Simulation summary

In the lab, SiC (β, cubic, F-43m) shows a formation enthalpy of -65.3 kJ/mol (298 K). Calculations on silicon carbide in I-4m2, no. 119 with DFT (PBE) (remark: doubtful: it includes the strain energy of another functional's geometry) yield a formation enthalpy of 0.42 eV atom⁻¹.

Calculations on GeNbCSn in Pmm2, no. 25 with optB88-vdW yield a formation enthalpy of 0.52 eV atom⁻¹.

With PBE+D3(BJ), we obtain for VPtSSe3 in P3m1, no. 156 a formation enthalpy of -0.53 eV atom⁻¹.

Calculations on Ru4GeC3 in R3m with DFT (r2SCAN) (remark: doubtful: it includes the strain energy of another functional's geometry) yield a formation enthalpy of 0.44 eV atom⁻¹.